Simulation summary

Compound & Space group & Functional & Result \\
\hline
tetragonal CoIrPt₆ & I4/mmm & r²SCAN & average Bader volume per Co atom 9.3 Å3; average Bader volume per Ir atom 15.1 Å3; average Bader volume per Pt atom 15.5 Å3 \\
tetragonal RaSr₃Pd₂O₄F₄ & P4mm & r²SCAN & average Bader volume per Ra atom 25.9 Å3; average Bader volume per Sr atom 16.0 Å3; average Bader volume per Pd atom 19.0 Å3; average Bader volume per O atom 12.5 Å3; average Bader volume per F atom 14.9 Å3 \\
monoclinic RbBiCl₄ & C2/c & r2SCAN+rVV10 & average Bader volume per Rb atom 29.1 Å3; average Bader volume per Bi atom 20.7 Å3; average Bader volume per Cl atom 34.5 Å3 \\
orthorhombic SrLaCuSe₂S & Cmcm & r2SCAN+rVV10 & average Bader volume per Sr atom 19.4 Å3; average Bader volume per La atom 20.7 Å3; average Bader volume per Cu atom 14.8 Å3; average Bader volume per Se atom 33.2 Å3; average Bader volume per S atom 27.5 Å3 \\